Calculations on platinum in place of an zirconium atom in amorphous ZrB₂ (mean over sites) with PBEsol on r2SCAN geometries (remark: not checked against measurements; a learned potential made the glass; some hops differ from the host atom's; some hops end in hardly any well; sites were chosen for an easy hop of the host's atom) yield a vacancy-mechanism activation energy referenced to Zr self-diffusion, ΔEm − Eb with Eb positive for attraction of -0.61 eV.